First-principles data

When a neutral indium-on-zirconium antisite defect in ZrInSb2 (space group Amm2) (vs. pure elements, 24 atoms/cell) is calculated with r2SCAN+D3(BJ)-ATM+SOC (remark: doubtful: it includes the strain energy of another functional's geometry), the E_form is 2.54 eV.
We ran r²SCAN on a neutral palladium-on-copper antisite defect (next to 4 Cu and 8 Pt) in Pt2PdCu3 (space group P4/mmm) (vs. pure elements, 54 atoms/cell) and found that its E_form is 0.39 eV.
When a neutral iridium-site vacancy in La3IrAu (space group Cmcm) (vs. pure elements, 30 atoms/cell) is calculated with r²SCAN, the E_form is 2.42 eV.
We ran r2SCAN+SOC on a neutral sulfur-site vacancy (next to 2 Mo and 1 W) in WMoSTe3 (space group Pm) (vs. pure elements, 24 atoms/cell) (remark: doubtful: it includes the strain energy of another functional's geometry) and found that its E_form is 3.69 eV.
When a neutral palladium-site vacancy (next to 4 Pd and 8 Zn) in TiPd3Zn2 (space group P4/mmm) (vs. pure elements, 24 atoms/cell) is calculated with MACE-MPA-0 (machine-learned potential), the E_form is 1.45 eV.
We ran PBEsol on a neutral lutetium-site vacancy in LuVNO (space group P4/mmm) (vs. pure elements, 32 atoms/cell) (remark: doubtful: two programs disagree under PBEsol) and found that its E_form is 4.80 eV.
When a neutral gallium-on-aluminum antisite defect (site 2 of 5) in GaAl5As3Sb3 (space group Cm) (vs. pure elements, 24 atoms/cell) is calculated with PBEsol+D3(BJ) (remark: doubtful: it includes the strain energy of another functional's geometry), the E_form is -0.07 eV.
When a neutral tellurium-site vacancy (site 1 of 3) in Cd5ZnSe3Te3 (space group P3m1) (vs. pure elements, 36 atoms/cell) is calculated with r²SCAN, the E_form is 2.52 eV.
We ran r2SCAN+D3(BJ) on a neutral sulfur-on-selenium antisite defect in HfZr2S4Se2 (space group P-3m1) (vs. pure elements, 36 atoms/cell) and found that its E_form is -0.46 eV.
We ran PBEsol on a neutral oxygen-site vacancy (site 1 of 3) in a sheet of PdN2O6 (vs. pure elements, 36 atoms/cell) and found that its E_form is 0.94 eV.
When a neutral Mn vacancy in RbMnCl3 (space group Pm-3m) (40-atom cell, from the pure elements) is calculated with r²SCAN (remark: doubtful: it includes the strain energy of another functional's geometry), the E_form is 3.81 eV.
When a neutral calcium-site vacancy (8-fold site) in Ca3Ga3Si (space group P-1) (vs. pure elements, 28 atoms/cell) is calculated with PBEsol, the E_form is 2.29 eV.